Calculated properties

Within HSE06 + spin-orbit coupling, electrons in LaS2 [Pnma] is found to have a 300 K Seebeck coefficient when doped to 1e+18 carriers per cubic centimeter of -374 μV K⁻¹, a 300 K Seebeck coefficient when doped to 1e+19 carriers per cubic centimeter of -187 μV K⁻¹ and a 300 K Seebeck coefficient when doped to 1e+20 carriers per cubic centimeter of -54 μV K⁻¹.

monoclinic Fe3Cr2Si3O12 [Cc, monoclinic] was studied in HSE, where its optical dielectric constant equals 3.74, its refr. index equals 1.93, its birefringence δ equals 0.001, its normal-incidence reflectance below the band gap equals 0.101 and its electronic polarizability αe equals 22.7 Å³ per formula unit.

rhombohedral Sr3MoO6 (strontium molybdenum oxide) [R-3, rhombohedral] (at 300 K) was studied in r²SCAN, where its frequency below which phonons contribute 50% of κL equals 47 1/cm and its frequency below which phonons contribute 90% of κL equals 118 1/cm.

tetragonal Nb3Au2 intermetallic [I4/mmm, tetragonal] (at 300 K) was studied in r²SCAN (remark: metallic, and in good metals electrons carry most of the heat; the lattice part leaves out scattering by electrons, so may be too high), where its electronic heat conductivity λe at 300 K by the Wiedemann–Franz–Lorenz law equals 26 W/m·K, its phonon thermal conductivity along the a axis equals 7.1 W/m·K, its κ_lat (b axis) equals 7.1 W/m·K and its c-axis phonon thermal conductivity kph equals 4.1 W/m·K.

Within r2SCAN + spin-orbit coupling, n-type conduction in orthorhombic Cd2GeAs4 [Pnma, orthorhombic] (remark: The undoped crystal's own electrons and holes change the coefficient by 10 μV/K or more up to 10¹⁸ per cm³ at 600 K and up to 10¹⁹ at 900 K, and the second set's often at heavier doping and lower temperature too. Those values hang on the gap, and on giving electrons and holes the same relaxation time. r2SCAN usually makes a gap too narrow. HSE06 gives these bands a gap of 0.66 eV) is found to have a 900 K Seebeck coefficient when doped to 1e+18 carriers per cubic centimeter of -187 μV K⁻¹, a 900 K Seebeck coefficient when doped to 1e+19 carriers per cubic centimeter of -305 μV K⁻¹, a 900 K Seebeck coefficient when doped to 1e+20 carriers per cubic centimeter of -200 μV K⁻¹ and a 900 K Seebeck coefficient when doped to 1e+21 carriers per cubic centimeter of -59 μV K⁻¹.

triclinic BaGa2SiS6 [P1, triclinic] was studied in r²SCAN (remark: signs depend on the cell's orientation), where its second-order nonlinear coefficient d31 equals -3.56 pm/V, its second-order nonlinear coefficient d14 equals -2.58 pm/V, its second-order nonlinear coefficient d13 equals -2.52 pm/V and its second-order nonlinear coefficient d32 equals 1.10 pm/V.

orthorhombic InSbS4 [Imma, orthorhombic] (at 600 K) was studied in r²SCAN, where its lattice heat conductivity equals 2.4 W/m·K, its isotopically pure lattice thermal conductivity equals 2.4 W/m·K, its lattice contribution to the thermal conductivity with 100 nm grains equals 1.7 W/m·K, its thermal diffusivity α (lattice only) equals 1.4 mm²/s, its volumetric heat capacity at constant volume equals 1.68 MJ/(m³ K) and its heat-capacity-weighted anharmonic linewidth-to-frequency ratio in percent equals 4.8.

P-type transport in tetragonal SrAlGeF [P4/nmm, tetragonal] was studied in r2SCAN + spin-orbit coupling (remark: The undoped crystal's own electrons and holes change the coefficient by 10 μV/K or more up to 10²⁰ per cm³ at 300 K, up to 10²⁰ at 600 K and up to 10²¹ at 900 K, and the second set's often at heavier doping and lower temperature too. Those values hang on the overlap, and on giving electrons and holes the same relaxation time. r2SCAN can close a real gap. HSE06 gives these bands no gap), where its 600 K Seebeck coefficient when doped to 1e+18 carriers per cubic centimeter equals 53 μV K⁻¹, its 600 K Seebeck coefficient when doped to 1e+19 carriers per cubic centimeter equals 56 μV K⁻¹, its 600 K Seebeck coefficient when doped to 1e+20 carriers per cubic centimeter equals 80 μV K⁻¹ and its 600 K Seebeck coefficient when doped to 1e+21 carriers per cubic centimeter equals 70 μV K⁻¹.

N-type conduction in orthorhombic BaTa2O6 (barium metatantalate) [Pmma, orthorhombic] was studied in HSE06 + spin-orbit coupling, where its highest power factor normalised by the relaxation time at 300 K equals 11 ×10¹⁰ W/(m K² s), its highest power factor normalised by the relaxation time at 600 K equals 23 ×10¹⁰ W/(m K² s) and its highest power factor normalised by the relaxation time at 900 K equals 36 ×10¹⁰ W/(m K² s).

Ba2(BO3)Br [P-3m1] (at 300 K) was studied in r²SCAN, where its lattice heat conductivity equals 1.8 W/m·K, its isotopically pure lattice thermal conductivity equals 1.8 W/m·K, its lattice contribution to the thermal conductivity with 100 nm grains equals 1.3 W/m·K, its thermal diffusivity α (lattice only) equals 1.2 mm²/s, its volumetric heat capacity at constant volume equals 1.53 MJ/(m³ K) and its heat-capacity-weighted anharmonic linewidth-to-frequency ratio in percent equals 2.9.

tetragonal ScAu4 intermetallic [I4/m, tetragonal] was studied in PBEsol + spin-orbit coupling, where its ħΩ_p equals 4.4 eV, its r.m.s. band velocity at the Fermi level equals 0.67 ×10⁶ m/s, its sum of the spin-up and spin-down DOS at the Fermi energy equals 0.28 per eV per atom, its λ equals 0.18, its λtr equals 0.18 and its phonon energy ħω where cumulative λtr(ω) reaches λtr/2 equals 9.9 meV.

rhombohedral NiPtF6 (nickel platinum fluoride) [R-3, rhombohedral] was studied in r2SCAN+U, where its rms atomic displacement of nickel per Cartesian direction at 0 K equals 0.040 Å, its rms atomic displacement of platinum per Cartesian direction at 0 K equals 0.029 Å and its rms atomic displacement of fluorine per Cartesian direction at 0 K equals 0.060 Å.